Simulation summary

Sc10C5Sb4HF (P-3m1) by DFT (r2SCAN) => net spin moment 0.00 Bohr magnetons per atom
O6Pb3Ti (Cmc2_1) by hybrid DFT (HSE06) => theoretical minimum direct band gap 2.14 eV
ordered Ba0.5Sr0.5ThSc2PtGeN (Pmma) by DFT (r2SCAN) => shear modulus μ 38 GPa, Young's modulus (Y) 93 GPa
BeNi6Ta (Fm-3m) by DFT (r2SCAN) => theoretical band gap 0.00 eV